Crystal & Space group & System & Method & Remark & Result \\
\hline
solid Re(C10H15)(CO)3 (C10H15 has SMILES CC1=C(C)CC(C)=C(C)[CH-]1) & - & molecular crystal, space group P21/c, 4 formula units per primitive cell, hypothetical packing copied from the Mn analogue & PBE0-D4//rev-vdW-DF2 & the same calculation in rev-vdW-DF2 missed its lab check on differences between like compounds & electronic sublimation energy (no vibrational corrections) 87.9 kJ/mol; enthalpy of sublimation at 298 K 83.1 kJ/mol; ΔE_disp (D4 part of the static sublimation energy) 91.5 kJ/mol \\
interstitial H near the orthorhombic HfO₂(100)/amorphous SiO₂ interface & - & 0.7 Å into the amorphous SiO2 from interface 1, bonded to 1 O at charge +1, bonded to 1 Si at charge -1, Fermi level at the VBM of orthorhombic HfO2, against H2 molecules & HISS & one site in one model; not checked against measurements & defect formation energy in charge state +1 -4.63 eV; defect formation energy in charge state 0 3.38 eV; defect formation energy in charge state -1 4.98 eV \\
TS4 of Si-O bond breaking in SiF₃-OSi(OH)₃ (SiO₂ cluster model) by F⁻ anion in water & - & 4 further explicit waters, etchant at 1 mol/L, associative path; at this point: H transfer & B3LYP-D4/C-PCM & - & internuclear distance of the scissile Si–O bond to the leaving group 1.880 Å; abs(ν_imag) 576 cm-1 \\
free-standing α-Al₂O₃(0001) slab (corundum, R3̄c) with 7 cation layers & - & indexed on a 4.8 × 4.8 × 13.0 Å cell, 2×2 cell, bare, 2 Ca for Al and 1 O vacancy per 78 Å² cell, dopants in the second cation layer & r2SCAN+rVV10 & not checked against measurements & dopant-induced mean bond-vector change of cation layer 1 (layers counted from the face near the dopants) 0.73 Å; dopant-induced mean bond-vector change of cation layer 2 (layers counted from the face near the dopants) 0.55 Å; dopant-induced mean bond-vector change of cation layer 3 (layers counted from the face near the dopants) 0.20 Å; dopant-induced mean bond-vector change of cation layer 4 (layers counted from the face near the dopants) 0.04 Å; dopant-induced mean bond-vector change of cation layer 5 (layers counted from the face near the dopants) 0.01 Å; dopant-induced mean bond-vector change of cation layer 6 (layers counted from the face near the dopants) 0.00 Å \\
amorphous HfO₂ with 6.7 OH per 100 Å², then with 3.3 OH per 100 Å² replaced by Cl & - & recoil ejection of Hf from the surface, Hf given momentum along the outward surface normal, 5 Hf-O and 2 Hf-Cl bonds to the rest of the surface, Δz = 3.39 Å below the highest atom, 1.19 nm² cell, 0 K & r2SCAN & not checked against measurements; a learned potential made the glass & energy cost of removing a neutral hafnium atom with all atomic positions fixed 24.22 eV \\
a bilayer of SnSSe (S-Sn-Se from the bottom) on SnS2 in AbC BcA stacking & - & sites lettered from the bottom, anions in capitals, strained to a common lattice & LDA & not checked against measurements & valence band maximum with respect to the top-surface vacuum level -6.009 eV; energy of the conduction band bottom with the top-side vacuum level set to zero -5.460 eV \\
ordered Hf₀.₅Zr₀.₅O₂ & Pc, monoclinic & N interstitial, spin magnetic moments of 0 and 1 μB in charge states +5 and +4, respectively, metastable in charge state +4 & HISS & one charge is never the lowest (negative U); an unsure charge correction; a lower structure may be missing; this method missed its lab check & charge-state transition level (5+/4+) referenced to the VBM 1.46 eV; charge-state transition level (5+/4+) under the CBM 5.03 eV \\
luzonite Ga₀.₇₅Al₀.₂₅As & P4̄3m, cubic & Na interstitial, ordered alloy, chemical potentials referenced to the elemental phases & r2SCAN with HSE06 band edges & a lower state may be missing; not checked against measurements & defect formation energy E^f for a mid-gap Fermi level 0.70 eV; favored charge state for the Fermi level at the gap center 1 e \\
interstitial O atom near the interface of a HfO₂ layer on Si(001) & - & 0.6 Å into the Si from interface 2, the lower (001) face of Si against HfO2, bonded to 2 Si at charge 0, bonded to 1 Hf + 1 Si at charge -2, Fermi level at the VBM of Si, against O2 molecules & HSE06 & one site in one model; includes a wider rearrangement of the stack; its rebonding leaves an atom further out short of a bond; the defect moves or rebonds away from this site; its depth differs with its charge; not checked against measurements & defect formation energy in charge state -1 -2.11 eV \\
defect complex of an oxygen vacancy and an added nitrogen atom near the a-SiO₂/a-InGaZnO₄ heterointerface & - & a-SiO₂ side of interface 1, d = 5.6 Å & HSE06 & one site in one model; the passivant doesn't stay bonded at the defect; its depth differs with its charge & integrated spin density in charge state +5 0.00 μ_B; minimum bond length at the N atom (N–O bond), charge state +5 1.063 Å; IAO-based partial atomic charge on N at total charge +5 0.56 e \\
beta-Ga2O3 & C2/m & Al on Ga's site next to Be on Ga's site, charge +1, spin 1, on the Ga site with 4 O at a mean 1.84 Å and the Ga site with 6 O at a mean 2.00 Å, about C1 symmetry, nucleus: Ga with 6 O at 1.91 to 2.18 Å, 2.18 Å from the atom with the most spin & HSE06 & the isotropic part lacks core polarization & ⁶⁹Ga isotropic hyperfine coupling -19.6 MHz; dipolar hyperfine coupling T(⁶⁹Ga) (A∥ = A_iso + 2T) -0.09 MHz \\
α-cristobalite SiO₂(101) surface with 4.9 single silanol groups/nm² & - & reaction O-GaEt2* + H → O-GaEt(CH2CH2)* + H2 (hydrogen abstraction by a radical; following O-H* + GaEt3 → O-GaEt2* + C2H6; the grafted Ga is bonded to one O and one OH of the surface), calculated in a cell of 1.63 square nanometers & HSE06-D3(BJ)//r2SCAN+rVV10 & not checked against measurements & E(TS) − E(adsorbed reactants) 0.19 eV; saddle-point energy relative to the reactant asymptote 0.22 eV; reverse activation energy relative to the adsorbed products 0.45 eV; overall energy barrier including desorption (largest rise from any state to a subsequent one) 0.22 eV \\
H_O in a-InSiO (In:Si = 14:1) & - & mean value over the sites & HSE06 & a learned potential made the glass; not checked against measurements; leaves out levels buried in the valence band, so may be too shallow; some of its traps are shallow in r2SCAN, and may ionise in a larger cell & occupied Kohn-Sham defect level with respect to the conduction band edge, charge -1 -0.50 eV \\
Cd-doped cubic BN (F-43m) with 3.12% of the B sites substituted (2.7×10²¹ cm⁻³) & - & periodically repeated neutral impurity with -43m point symmetry, at the pure host's r2SCAN lattice constants & r2SCAN & not checked against measurements & average Cd nearest-neighbor distance 1.925 Å; magnitude of the Cd off-centring from the lattice site 0.00 Å; total moment μ_tot per dopant 1 μ_B; average nearest-neighbor distance of the replaced atom in the undoped crystal 1.563 Å \\
TaF₅(ads) on TaSi₂(101̄2) (Si-term., 3.9 N(CH₃)₂/nm² preadsorbed) & - & 1.53 nm² of surface per periodic cell & rev-vdW-DF2 & this method missed its lab check on clean surfaces & ΔE_ads (negative for stable adsorption) -0.33 eV \\
ZrO₂ (polar orthorhombic Pca2₁) doped with Mg on 6.25% of the cation sublattice and charge-balanced by vacancies on 3.12% of O sites & - & Zr₃₀Mg₂O₆₂ SQS (one configuration), (111) film strained biaxially by 0%, collective polarization reversal, anions crossing the cation planes, Pbcm-mediated & r2SCAN & not checked against measurements & polarization reversal barrier 160.8 meV per formula unit; ΔE(reversed − initial), same dopant site occupancy 21.8 meV per formula unit; half the switched polarization along c 72.7 μC cm⁻² \\
atomic O adsorbed on Rh(111) precovered with 2.5 Me-amd per nm² & - & 1.57 nm² cell, Me-amd: N,N'-dimethylacetamidinate & RPBE//rev-vdW-DF2 & the same calculation in rev-vdW-DF2 missed its lab check on clean surfaces & ΔE_f [H₂O(g)/H₂(g) reference] 0.62 eV \\
aqueous cleavage of the Si-O bond of SiH(SiH3)2-OH (a cluster model of silicon) by acid hydrolysis with H3O⁺ & - & extra explicit waters: 3, etchant: 1 M, mechanism: associative & LC-ωPBE-D3(BJ)/SMD//B3LYP-D4 & this method missed its lab check; the change with temperature is unreliable; probably too high, as the hydronium must stay beside the bond & per-bond log10 TST rate (rate in s⁻¹) for 1 M etchant at T = 80 °C 3.3; per-bond log10 TST rate (rate in s⁻¹) for 1 M etchant at T = 160 °C 3.4 \\
amorphous Ga-Zn oxide (Ga:Zn = 5:1) & - & Ga atom (bonded to 4 O; 3.51 Å from the defect) at an O vacancy (charge 0; the missing O was bonded to 3 Ga; nearest metals Ga at 1.5 Å, Ga at 1.8 Å, Ga at 2.4 Å, Zn at 3.2 Å and Ga at 3.5 Å) & r2SCAN & not checked against measurements; a learned potential made the glass; with the core hole its sign may differ & Ga 1s binding energy shift in the initial-state approximation, relative to the Ga mean in the pristine film 0.16 eV; initial-state chemical shift of the Ga 1s XPS binding energy from the same atom's defect-free value -0.11 eV \\
substitutional Co on the Ru site at the Σ5(210)[001] symmetric tilt grain boundary of CsCl-type RuAl & - & areal solute density 0.84 atoms/nm² & PBEsol + Landauer transport & the same calculation in r2SCAN missed its lab check on pure metals' clean boundaries; what a magnetic solute adds depends strongly on the functional; may not be converged & change in specific resistance relative to the clean grain boundary 0.13 fΩ m²; area-specific resistance 1.83 fΩ m²; average reflection probability R 71.0 %; G/A (Landauer) 0.3881 ×10¹⁵ S/m² \\
N on Si's site near the interface of pseudomorphic Si0.75Ge0.25 on Si(001) & - & z = 7.9 Å into Si₀.₇₅Ge₀.₂₅, with z = 0 at interface 1 & HSE06 & one site in one model; shallow levels aren't counted & stable charge state at the VBM of Si₀.₇₅Ge₀.₂₅ 1 e; thermodynamically stable charge state at E_F = E_CBM in Si₀.₇₅Ge₀.₂₅ -1 e \\
Sb-doped cubic SrTiO₃ (Pm-3m) with 12.5% of the Ti sites substituted (2.1×10²¹ cm⁻³) & - & non-SOC calculation, ordered array of neutral impurities, host at its undoped r2SCAN lattice constants & TASK on r2SCAN geometries & not checked against measurements; forms that distort the whole host were lower & n/N_D 1 \\
TiSi₂O₆ in the amorphous state & - & reaction Si-O + H2O → Si-OH + H-O of one molecule with one Si-O bond, in the pre-reactive complex for attack at Si in 4-fold O coordination, at a typical 1.61 Å bond to a leaving O that links 2 Si at an angle of 134° & r2SCAN+rVV10 & a learned potential made the glass; other bonds change too & attacked-Si Bader charge 3.25 e; q_Bader(leaving O) -1.62 e; AIM charge on the oxygen atom from the reactant molecule -1.31 e; Bader charge q(H) of the transferred atom 0.68 e \\
GeSe₂ in the amorphous state & - & reaction Ge-Se + HCl → Ge-Cl + H-Se of one molecule with one Ge-Se bond, single typical site: bond length 2.36 Å, Ge under attack with 4 Se neighbors, departing Se with 2 Ge neighbors and a bond angle of 102° & r2SCAN on r2SCAN+rVV10 geometries & the same calculation in r2SCAN+rVV10 missed its lab check on reaction energies; a learned potential made the glass & energy change on reaction, starting from the free gas and the gas-free glass (negative when favoured) 0.68 eV \\
α-Ga₂O₃ (R-3c) with F/(F+O) = 4.17% (2.6×10²¹ cm⁻³) & - & non-SOC calculation, ordered array of neutral impurities, host at its undoped r2SCAN lattice constants & TASK on r2SCAN geometries & not checked against measurements & penetration of the Fermi level into the rigid conduction band of the undoped host filled with as many electrons 1.726 eV; DOS(E_F) of the pristine host under equivalent rigid-band electron doping 3.1e+21 per eV per cm³ \\
amorphous indium gallium zinc oxide with an atomic ratio of In:Ga:Zn = 10:1:1 & - & O atom (bonded to 2 In and 1 Ga; 3.86 Å from the defect) at an O vacancy holding one H (charge -1; as H on metal; the missing O was bonded to 4 In; nearest metals In at 1.7 Å, In at 1.9 Å, In at 2.6 Å, In at 2.6 Å and In at 4.0 Å) & LAK on r2SCAN geometries & such values missed their lab check; a learned potential made the glass; it may ionize in a larger cell; metals trap two of the electrons, and in HSE06 such forms are almost never as stable as charge +1 & ¹⁷O C_Q 4.75 MHz \\
fluorine-passivated α-Al₂O₃(0001) with 10.2 fluorine atoms per nm² & - & reaction Al(acnac)* + F* + Hacnac(g) → Al(acnac)2* + HF(g) (acnac = 4-iminopent-2-en-2-olate) at a top Al atom (originally bonded to 3 F and 3 O), rebuilt surface, 1.37 nm² simulation cell & HSE06-D3(BJ)//r2SCAN+rVV10 & not checked against measurements; the surface has many rebuilt forms, and lower ones may exist & ΔE_rxn for the ligand-uptake step -0.59 eV \\
K on Ru's site in amorphous Ru70Ta30 & - & mean over sites & r2SCAN & a learned potential made the glass & net Bader charge of K 0.49 e; volume of the Bader basin of K 12.7 Å^3; local magnetic moment of K 0 μ_B; distance from K to its nearest neighbor 2.62 Å \\
PtSSe-on-ZrS₂ bilayer, with the PtSSe layer ordered S-Pt-Se upward, going from AbC AcB to AbC BaC stacking by sliding & - & registry given bottom first, anions in caps, strained to a shared lattice constant a & optB86b-vdW & not checked against measurements & lattice constant a 3.639 Å; shift in the vacuum electrostatic potential step, Δ(V_above − V_below) -139.4 mV; 2D ferroelectric polarization (half the magnitude of the out-of-plane dipole change per area on switching) 0.617 pC/m \\
In₂O₃ in the amorphous state & - & In atom (bonded to 5 O; 3.80 Å from the defect) at interstitial H (charge -1; as H on metal; nearest metals In at 2.1 Å, In at 2.2 Å, In at 2.4 Å, In at 2.5 Å and In at 3.2 Å) & r2SCAN & such values missed their lab check, which had only other elements; a learned potential made the glass; usually not the lowest form at this charge; includes a lasting rearrangement of the glass & indium-115 quadrupolar coupling C_Q -132 MHz; η (EFG) 0.40 \\
yttrium & P6₃/mmc, hexagonal & (112̄0) face, slab t = 16.6 Å, (1×1) relaxed, layer spacing at cut d = 1.84 Å, Y site 1.80 Å below top atom & r2SCAN & a lower, probably false magnetic state was set aside & out-of-plane displacement Δz from the bulk site (positive outward) -0.05 Å; in-plane shift Δr_∥ from the bulk lattice site 0.06 Å; minimum Y-Y distance 3.489 Å \\
dissociation of adsorbed MoO₂Cl₂ into adsorbed MoOCl₂ and O on I-covered, Si-terminated tetragonal MoSi₂(112) (5.6 I nm⁻²) & - & 1.24 nm² of surface per periodic cell & r2SCAN+rVV10//rev-vdW-DF2 & the same calculation in rev-vdW-DF2 missed its lab check on clean surfaces' barriers; the surface itself rearranges; the layer rearranges into a higher form than its reference, and a lower one may exist; the search may have missed a lower arrangement of the layer & activation barrier relative to the adsorbed reactant 0.50 eV; E_TS relative to the gas-phase reactant -1.64 eV; transition-state energy relative to that on the clean surface, both referenced to the gas phase 1.43 eV \\